Calculated properties

crystal	symmetry	method	B_0 [GPa]	observed
Na2GeSe3	Cc	r2SCAN+rVV10	21	-
Sc-Ir-In-Al compound ScIrInAl4	P4/mmm, No. 123	r2SCAN meta-GGA	109	-
bridgmanite (MgSiO3)	Pnma	r2SCAN meta-GGA	257	bulk modulus 246.4 GPa (perovskite (orthorhombic), 298 K, adiabatic)
Pt-Cd-Ga compound Pt3Cd4Ga2	I4/mmm, No. 139	r2SCAN meta-GGA	103	-
PtZnGa	P4/nmm	r2SCAN meta-GGA	125	-
PbSnO3	R-3	r2SCAN+rVV10	48	-
Fe-Be compound FeBe5	P-3m1, No. 164	r2SCAN meta-GGA	132	-
Ca3AsCl3	Pm-3m	r2SCAN meta-GGA	41	-